When an isolated system of one neutral chromium atom and one neutral xenon atom (lowest state found, E(AB) − E(A) − E(B)) is calculated with scalar-relativistic CCSD(T) (remark: not checked against measurements), the energy relative to the separated atoms at R = 0.45 Å is 2821.6 eV, the energy relative to the separated atoms at R = 0.5 Å is 2050.6 eV, the energy relative to the separated atoms at R = 0.6 Å is 1114.2 eV, the energy relative to the separated atoms at R = 0.7 Å is 657.3 eV, the energy relative to the separated atoms at R = 0.8 Å is 414.5 eV and the energy relative to the separated atoms at R = 0.9 Å is 271.8 eV.
When an isolated system of one neutral vanadium atom and one neutral indium atom (lowest state found, E(AB) − E(A) − E(B)) is calculated with scalar-relativistic r2SCAN (remark: not checked against measurements), the energy relative to the separated atoms at R = 0.6 Å is 1035.3 eV, the energy relative to the separated atoms at R = 0.7 Å is 587.8 eV, the energy relative to the separated atoms at R = 0.8 Å is 355.0 eV and the energy relative to the separated atoms at R = 0.9 Å is 226.0 eV.
We ran scalar-relativistic r2SCAN on an isolated pair of neutral Fe and Ta atoms (lowest electronic state found, relative to the separate atoms) (remark: not checked against measurements) and found that its energy relative to the separated atoms at R = 0.7 Å is 672.5 eV, its energy relative to the separated atoms at R = 0.8 Å is 369.7 eV and its energy relative to the separated atoms at R = 0.9 Å is 208.4 eV.
When an isolated pair of neutral Ga and W atoms (lowest electronic state found, relative to the separate atoms) is calculated with scalar-relativistic PBE0 (remark: not checked against measurements), the energy relative to the separated atoms at R = 0.35 Å is 7989.8 eV, the energy relative to the separated atoms at R = 0.4 Å is 5399.4 eV, the energy relative to the separated atoms at R = 0.45 Å is 3783.2 eV, the energy relative to the separated atoms at R = 0.5 Å is 2718.9 eV, the energy relative to the separated atoms at R = 0.6 Å is 1443.7 eV and the energy relative to the separated atoms at R = 0.7 Å is 786.4 eV.
When an isolated system of one neutral titanium atom and one neutral iron atom (lowest state found, E(AB) − E(A) − E(B)) is calculated with scalar-relativistic PBE0 (remark: not checked against measurements), the energy relative to the separated atoms at R = 1.1 Å is 25.82 eV, the energy relative to the separated atoms at R = 1.2 Å is 12.56 eV, the energy relative to the separated atoms at R = 1.3 Å is 5.137 eV, the energy relative to the separated atoms at R = 1.4 Å is 1.333 eV and the energy relative to the separated atoms at R = 1.5 Å is -0.338 eV.
We ran scalar-relativistic r2SCAN on an isolated system of one neutral sulfur atom and one neutral chromium atom (lowest state found, E(AB) − E(A) − E(B)) (remark: not checked against measurements) and found that its energy relative to the separated atoms at R = 0.5 Å is 803.5 eV, its energy relative to the separated atoms at R = 0.6 Å is 473.5 eV, its energy relative to the separated atoms at R = 0.7 Å is 290.3 eV, its energy relative to the separated atoms at R = 0.8 Å is 173.7 eV, its energy relative to the separated atoms at R = 0.9 Å is 103.7 eV and its energy relative to the separated atoms at R = 1 Å is 63.83 eV.
We ran scalar-relativistic Hartree-Fock on an isolated pair of neutral O and Hg atoms (lowest electronic state found, relative to the separate atoms) (remark: not checked against measurements) and found that its energy relative to the separated atoms at R = 0.2 Å is 10008.1 eV, its energy relative to the separated atoms at R = 0.25 Å is 6210.4 eV, its energy relative to the separated atoms at R = 0.3 Å is 4016.2 eV, its energy relative to the separated atoms at R = 0.35 Å is 2695.4 eV, its energy relative to the separated atoms at R = 0.4 Å is 1882.1 eV and its energy relative to the separated atoms at R = 0.45 Å is 1354.1 eV.
When an isolated system of one neutral germanium atom and one neutral krypton atom (lowest state found, E(AB) − E(A) − E(B)) is calculated with scalar-relativistic CCSD(T) (remark: not checked against measurements), the energy relative to the separated atoms at R = 0.35 Å is 5024.4 eV, the energy relative to the separated atoms at R = 0.4 Å is 3520.1 eV, the energy relative to the separated atoms at R = 0.45 Å is 2514.7 eV, the energy relative to the separated atoms at R = 0.5 Å is 1838.3 eV, the energy relative to the separated atoms at R = 0.6 Å is 1056.9 eV and the energy relative to the separated atoms at R = 0.7 Å is 586.3 eV.